First-principles data

We ran r2SCAN+rVV10 on the reaction Ti* + F* + SiCl4(g) → TiCl* + SiFCl3(g) at a top Ti atom (originally bonded to 4 O and 2 F) on fluorinated anatase TiO<sub>2</sub>(101), with 10.3 F per nm² (A = 1.16 nm² per surface cell) (remark: not checked against measurements) and found that its ΔE of ligand uptake is -0.33 eV. We ran r2SCAN+rVV10 on polar o-HfO<sub>2</sub> co-doped with cation-site Al (12.5%) and anion-site F (6.25%) (fully relaxed, single Hf<sub>28</sub>Al<sub>4</sub>O<sub>60</sub>F<sub>4</sub> SQS) (remark: a more distorted form of the stress-free polar phase is lower) and found that its ⟨ε^S⟩, static relative permittivity is 21.5, its static dielectric tensor component ε<sub>11</sub> at fixed strain, with 1 along the long axis a is 17.8, its b-axis static k value at fixed strain is 21.2 and its ε<sub>c</sub> at fixed strain (static, polar axis) is 25.4. When an individual Ir adatom on Ti(0001) at +1.5% (tensile) in-plane biaxial strain is calculated with PBEsol, the shortest interatomic distance to Ti at the top of the lowest hopping barrier is 2.32 angstrom, the adatom height at the transition state of the easiest hop, relative to the clean surface's outermost atom is 1.64 angstrom and the abs(μ<sub>spin</sub>) on the adatom (Hirshfeld, easiest-hop saddle) is 0.00 μ_B. When the gas-phase dissociative electron attachment e⁻ + AuMe(CO) → Au(CO) + CH3⁻ is calculated with PBE0-D3(BJ)//ωB97X-D3(BJ) (remark: not checked against measurements), the thermochemical threshold at 0 K is 3.47 eV. We ran harmonic transition-state theory on RPBE//rev-vdW-DF2 on MoO<sub>2</sub>F<sub>2</sub>* dissociation to MoO<sub>2</sub>F* + F* on B/Mo(110) with 23.2 B atoms/nm² (lateral cell area: 1.12 nm²) (remark: may be too fast, as any rise to the separated fragments isn't counted) and found that its log₁₀ of the surface reaction probability per collision from the gas phase at 300 °C is -10.1. We ran rev-vdW-DF2 on CH<sub>2</sub>C(C)CH<sub>2</sub>* → CH<sub>2</sub>C(C)CH* + H* on the Al-terminated RuAl(100) surface and found that its carbon-hydrogen distance in the activated complex (bond being broken) is 1.60 angstrom, its magnitude of the TS imaginary frequency with the slab atoms held fixed is 960 1/cm, its q<sub>Bader</sub>(ads) at the TS is -2.97 e and its change in forward activation energy on including zero-point energy is -0.19 eV. We ran transition-state theory on optB88-vdW//r2SCAN+rVV10 (no better than guessing on published processes) on the initial uptake of MoCl5 after the inhibitor trimethoxy(propyl)silane (100 Pa; a full layer wherever it stays) on bare C54-TiSi2(001) versus amorphous SiO2 with 4.1 OH per nm² (precursor at 10 Pa) (remark: r2SCAN+rVV10 missed its lab check on sticking probabilities; first steps on ideal surfaces, not a film's selectivity; one patch of a glass that a learned potential made; the slab has a lower form; this approach missed its lab check on selectivity; uptake on SiO2 may be too low; uptake on TiSi2(001) is rough) and found that its decimal log of the ratio of uptake rates on TiSi<sub>2</sub>(001) and on SiO<sub>2</sub> at 250 °C is 21.3, its decimal log of the ratio of uptake rates on TiSi<sub>2</sub>(001) and on SiO<sub>2</sub> at 400 °C is 17.6 and its decimal log of the ratio of uptake rates on TiSi<sub>2</sub>(001) and on SiO<sub>2</sub> at 550 °C is 1.0. When the reaction SnCl* + F* + HCl(g) → SnCl2* + HF(g) at a top Sn atom (originally bonded to 6 F) on SnF4(001) (1.65 nm² cell) is calculated with rev-vdW-DF2//r2SCAN+rVV10 (remark: not checked against measurements; a state may be metastable), the ΔE of ligand uptake is 0.32 eV. We ran r2SCAN+rVV10 on one Mn atom on free-standing monolayer InSe with one Se vacancy in the upper face (where it lands from above) and found that its Bader effective charge of Mn, positive for electron loss is 0.70 e, its Hirshfeld-partitioned spin magnetization on Mn is 3.99 μ_B, its total spin moment M<sub>tot</sub> is 3 μ_B, its minimum Mn–Se distance is 2.44 angstrom and its minimum Mn–In distance is 2.65 angstrom. We ran a collision-limit estimate on ωB97M(2)//PBE0-D3(BJ) on the gas-phase reaction AlMe2Cl(PH3) → AlMe2Cl + PH3 (remark: not checked against measurements; at the collision or kT/h limit) and found that its log10 k<sub>∞</sub> (s⁻¹), upper bound, 400 °C is 13.1. We ran r²SCAN on an In atom (neighbours O at 2.07, 2.10, 2.14 and 2.22 Å; nearest metal Zn at 3.23 Å; 2.11 Å from the defect) at an O vacancy (charge +1; the missing O was bonded to 2 In and 1 Ga; nearest metals Ga at 1.7 Å, In at 2.1 Å, In at 2.4 Å, Ga at 3.4 Å and Zn at 3.5 Å) in a-In–Ga–Zn–O with cation ratio In:Ga:Zn = 3:1:2 (remark: a learned potential made the glass; this form is never the stable one in HSE06) and found that its spin-up minus spin-down s-electron count in the atomic PAW sphere is 0.028 electrons, its α minus β p-electron population in the atom's PAW sphere is 0.020 electrons and its local d spin magnetization in the PAW sphere is 0.006 electrons. When a tungsten interstitial (W<sub>i</sub>) in WSi<sub>2</sub> (tungsten disilicide) [I4/mmm] is calculated with r2SCAN + defect scattering theory (remark: not checked against measurements; only the initial slope, as a whole at.% may add far less; a host atom left its site as it relaxed), the Tr(Δρ<sub>0</sub>)/(3c) (c → 0) is 155 μΩ cm per at.%, the dilute-limit defect resistivity per at.% for current along a is 117 μΩ cm per at.% and the Δρ<sub>0</sub>,c per at.% in the dilute limit is 230 μΩ cm per at.%.